Simulation summary

## orthorhombic barium arsenide (Ba₄As) (Fdd2)
r2SCAN+rVV10 results
magnetic moment: 0.19 μ_B/atom

## rhombohedral bismuth arsenide (BiAs) (R3m)
r2SCAN+rVV10 results
density of states at the Fermi level: 0.022 per eV per atom

## rhombohedral bismuth magnesium hafnium oxide (Bi₂MgHfO₆) (R3)
r2SCAN shifted to the HSE06 gap results
direct absorption onset at α = 1 μm⁻¹: 4.34 eV
computed absorption onset energy minus bandgap: 0.07 eV
direct absorption onset at α = 10 μm⁻¹: 4.44 eV
direct-transition absorption coefficient α(589 nm): 0.00 per μm
ideal solar cell efficiency for a 0.5 μm thick absorber with direct absorption only: 0.0 %

## trigonal hafnium titanium chloride (HfTiCl₆) (P-31c)
r2SCAN+U+rVV10 results
largest sphere-integrated spin magnetic moment: 1.52 μ_B

## triclinic C₉H₆N₂OS₂ (P-1)
r2SCAN+rVV10 results
electron occupation of the 2p subshell per carbon atom: 2.6
band center ε_2p − E_VBM of occupied C states: -5.37 eV
electron occupation of the 1s subshell per hydrogen atom: 0.7
band center ε_1s − E_VBM of occupied H states: -6.37 eV
electron occupation of the 2p subshell per oxygen atom: 4.6
band center ε_2p − E_VBM of occupied O states: -3.74 eV

## SrGeN2 (Pbca)
r²SCAN results
computed energy band gap: 3.18 eV

## tetragonal silver mercury gallium selenide (AgHg₂GaSe₄) (I-42m)
r2SCAN+rVV10 results
N_4d(EF) of Ag in states/(eV·Ag atom): 0.002
N_5d(EF) of Hg in states/(eV·Hg atom): 0.00
N_4s(EF) of Ga in states/(eV·Ga atom): 0.00
N_4p(EF) of Ga in states/(eV·Ga atom): 0.00
N_4p(EF) of Se in states/(eV·Se atom): 0.003

## orthorhombic Sr₃Ca₂Au intermetallic (Immm)
r²SCAN results
electron occupation of the 5d subshell per gold atom: 9.9
occupied Au 5d band center relative to the Fermi level: -5.06 eV